Computed values

Task: estimate the HSE06 result for tetragonal BiIn3Te2 (I4/mmm).
Answer: average DOS within approximately ±0.2 eV of the Fermi level 0.331 states/eV per atom

Q: What does optB88-vdW give for WC-type ruthenium monoboride (uniaxial [11-20] strain of +1.6%)?
A: The average DOS within approximately ±0.2 eV of the Fermi level is 0.306 states/eV per atom, the Fermi velocity averaged over the Fermi surface is 6.188 10⁵ m/s, the strain energy Es is 3.321 meV per atom and the uniaxial stress (tension positive) is 6.411 GPa.

Q: What does PBEsol give for orthorhombic SnNbO4 (Cmmm)?
A: The average DOS within approximately ±0.2 eV of the Fermi level is 0.273 states/eV per atom.

Q: What does PBEsol give for cubic FeRuBa2O6 (Fm-3m)?
A: The average DOS within approximately ±0.2 eV of the Fermi level is 0.840 states/eV per atom, the spin polarization near the Fermi level is 29.65 % and the maximum local spin moment is 3.730 μ_B.

Task: estimate the r2SCAN-L result for Al4N2AsSb (Pmm2) (-1% biaxial strain in the (100) plane).
Answer: average DOS within approximately ±0.2 eV of the Fermi level 0.229 states/eV per atom

Q: What does BEEF-vdW give for UNi4Al (F-43m) (+3% biaxial strain in the (001) plane, other dimensions held)?
A: The average DOS within approximately ±0.2 eV of the Fermi level is 1.882 states/eV per atom, the strain energy Es is 24.25 meV per atom and the mean biaxial stress (tension positive) is 8.803 GPa.

Task: estimate the LDA result for orthorhombic SbSe (Imm2) (under biaxial strain of -3% in the (010) plane).
Answer: average DOS within approximately ±0.2 eV of the Fermi level 0.097 states/eV per atom

Q: What does r2SCAN+D3(BJ) give for monoclinic MoWTaS6 (Cm) (remark: doubtful: the average over energy may be far from the value at the Fermi level itself, and can even change the other way)?
A: The average DOS within approximately ±0.2 eV of the Fermi level is 0.287 states/eV per atom.

Task: estimate the HSE06 result for tetragonal ordered Hf0.75Ti0.25Fe (P4/mmm).
Answer: average DOS within approximately ±0.2 eV of the Fermi level 0.126 states/eV per atom

Task: estimate the PBEsol result for Nb2BiS6 (C2/m) (-1.5% biaxial strain in the (001) plane).
Answer: average DOS within approximately ±0.2 eV of the Fermi level 0.273 states/eV per atom, strain energy Es 4.489 meV per atom and mean biaxial stress (tension positive) -1.882 GPa

Q: What does LDA give for NpCo2Si2 (I4/mmm) (remark: not the ground state)?
A: The average DOS within approximately ±0.2 eV of the Fermi level is 1.938 states/eV per atom, the spin polarization near the Fermi level is 68.02 % and the maximum local spin moment is 3.036 μ_B.

Task: estimate the r2SCAN result for NaAg2GeSi (I4mm).
Answer: average DOS within approximately ±0.2 eV of the Fermi level 0.407 states/eV per atom

Q: What does r2SCAN give for orthorhombic CuRu3 (Pmm2)?
A: The average DOS within approximately ±0.2 eV of the Fermi level is 1.170 states/eV per atom and the Fermi velocity averaged over the Fermi surface is 2.965 10⁵ m/s.

Task: estimate the OFR2 result for orthorhombic Co3Ru4Mo (Cmm2) (pressurized to 1.5 GPa).
Answer: average DOS within approximately ±0.2 eV of the Fermi level 1.014 states/eV per atom, spin polarization near the Fermi level -2.76 % and maximum local spin moment 0.921 μ_B

Task: estimate the rev-vdW-DF2 result for rhombohedral SnNiAu2 (R3m).
Answer: average DOS within approximately ±0.2 eV of the Fermi level 0.548 states/eV per atom and Fermi velocity averaged over the Fermi surface 6.112 10⁵ m/s

Task: estimate the r2SCAN result for Mo4CrMn3 (P4/mmm) (remark: doubtful).
Answer: average DOS within approximately ±0.2 eV of the Fermi level 0.906 states/eV per atom, spin polarization near the Fermi level 41.61 % and maximum local spin moment 2.814 μ_B

Q: What does PBEsol give for Ti4PbSiC2 (P-6m2)?
A: The average DOS within approximately ±0.2 eV of the Fermi level is 0.406 states/eV per atom, the VRH shear modulus G is 105.0 GPa, the Young's modulus (Voigt–Reuss–Hill average) is 256.8 GPa, the elastic stiffness coefficient c11 is 294.3 GPa, the elastic stiffness coefficient c12 is 82.69 GPa and the elastic stiffness coefficient c13 is 87.01 GPa.

Task: estimate the SOGGA result for Zr2PdSi2 (P4/mbm) (remark: doubtful: the average over energy may be far from the value at the Fermi level itself, and can even change the other way).
Answer: average DOS within approximately ±0.2 eV of the Fermi level 0.400 states/eV per atom

Q: What does PBEsol give for Tl2Te5 (C2/m)?
A: The average DOS within approximately ±0.2 eV of the Fermi level is 0.362 states/eV per atom.

Q: What does HISS give for triclinic AlAg7 (P-1)?
A: The average DOS within approximately ±0.2 eV of the Fermi level is 0.214 states/eV per atom.

Q: What does LDA give for hexagonal Cd3Ir2Sc3 (P-62m)?
A: The average DOS within approximately ±0.2 eV of the Fermi level is 0.679 states/eV per atom.

Q: What does PBEsol give for trigonal MnCo (P3m1)?
A: The average DOS within approximately ±0.2 eV of the Fermi level is 1.442 states/eV per atom, the Fermi velocity averaged over the Fermi surface is 2.391 10⁵ m/s, the spin polarization near the Fermi level is -0.49 %, the maximum local spin moment is 1.173 μ_B, the magnetocrystalline anisotropy energy (MAE, easy axis positive) is 0.024 meV per atom and the magnetocrystalline anisotropy energy per unit volume (positive values favor an easy axis) is 0.377 MJ/m³.

Q: What does PBEsol give for CuIn2Bi (R3m) (at 6 GPa)?
A: The average DOS within approximately ±0.2 eV of the Fermi level is 0.407 states/eV per atom and the Fermi velocity averaged over the Fermi surface is 9.612 10⁵ m/s.

Task: estimate the r2SCAN result for Ti4PtCu3 (Pmm2).
Answer: average DOS within approximately ±0.2 eV of the Fermi level 0.581 states/eV per atom

Q: What does HSEsol give for monoclinic CuGe2 (C2/m)?
A: The average DOS within approximately ±0.2 eV of the Fermi level is 0.301 states/eV per atom.

Q: What does LDA (VWN) give for tetragonal ordered Cd0.8Zn0.2O (I4)?
A: The average DOS within approximately ±0.2 eV of the Fermi level is 0.207 states/eV per atom.

Task: estimate the HSE06 result for hexagonal MnHfC (P-62m) (under biaxial strain of -2.4% in the (0001) plane).
Answer: average DOS within approximately ±0.2 eV of the Fermi level 0.185 states/eV per atom

Task: estimate the SCAN result for hexagonal GeSe (germanium selenide) (P63/mmc) (+2.4% (10-10) biaxial strain, out-of-plane dimension fixed).
Answer: average DOS within approximately ±0.2 eV of the Fermi level 0.142 states/eV per atom

Q: What does PBEsol give for orthorhombic GaAgCu4 (Cmmm) (keeping the Au4AgGa lattice)?
A: The average DOS within approximately ±0.2 eV of the Fermi level is 0.352 states/eV per atom.

Task: estimate the WC result for MnMo7 (P4/mmm) (+1.6% biaxial strain in the (100) plane).
Answer: average DOS within approximately ±0.2 eV of the Fermi level 0.858 states/eV per atom, spin polarization near the Fermi level 33.68 % and maximum local spin moment 1.817 μ_B

Task: estimate the r2SCAN result for monoclinic Li7Au3 (C2/m).
Answer: average DOS within approximately ±0.2 eV of the Fermi level 0.307 states/eV per atom, VRH shear modulus G 12.07 GPa, Young's modulus (Voigt–Reuss–Hill average) 32.83 GPa, polycrystalline Poisson's ratio ν (Hill average) 0.360, vL (polycrystal) 2.812 km/s and transverse elastic wave velocity in the polycrystal 1.316 km/s

Task: estimate the r2SCAN result for MgNi2Al (Fm-3m).
Answer: average DOS within approximately ±0.2 eV of the Fermi level 0.561 states/eV per atom, Fermi velocity averaged over the Fermi surface 5.770 10⁵ m/s, VRH shear modulus G 60.30 GPa, Young's modulus (Voigt–Reuss–Hill average) 157.7 GPa, relative energy vs. the P4/mmm polymorph 18.93 meV per atom and polycrystalline Poisson's ratio ν (Hill average) 0.307